crystal, system, method, remark, per-cell infrared absorption intensity for light polarized normal to the surface [km/mol]
otherwise H-covered Si(110), "band of the bend of GeH bonded to three Si (2 modes per cell) at the reacting site before the step Cl* + H* → HCl(g) (at two bonded surface atoms (Si-Cl and Ge-H)), 1.3 nm² cell", r2SCAN+rVV10, "not checked against measurements; this method's intensities are noisy on Si and Ge, and weak ones by twofold or more", 1.3
amorphous SiO2 with 4.1 OH per nm², "band of the Si-O stretch of OH bonded to Si (mixed with the motion of the slab's own bonds; the lower in wavenumber of 2 such; one mode per cell) at the reacting site before the step O-H* + SiCl4 → O-SiCl3* + HCl, 1.5 nm² cell", DFT-PBEsol, "not checked against measurements; one small patch, and a learned potential made the glass; less sure, as it couples to atoms that were held", 6.9
β-Si₃N₄(0001) with NH₂ and NH coverages of 6.0 and 6.0 nm⁻², "band of the C-C stretch of CH bonded to two C and Hf (mixed with the bend of CH bonded to two C and Hf; C-C stretch of CH3 bonded to C; the 3rd highest in wavenumber of 3 such; one mode per cell) at the reacting site after the step N-H* + Hf(MeCp)2Me(OMe) → N-Hf(MeCp)2(OMe)* + CH4, in-plane cell area of 1.5 nm²", r2SCAN+rVV10, not checked against measurements; the product may have lower forms, 0.0
hydroxylated monoclinic HfO₂(1̄11) with terminal and bridging OH densities of 2.3 and 2.3 nm⁻² respectively, "band of the O-H stretch of OH bonded to Hf (one mode per cell) at the reacting site before the step O-H* + SiMe2(NMe2)2 → O-SiMe2(NMe2)* + HNMe2, in-plane cell area of 1.3 nm²", rev-vdW-DF2, not checked against measurements, 12